Calculations on InGa2Sb3 (P3m1) with DFT (PBEsol) yield a formation energy per atom of -0.1 eV per atom.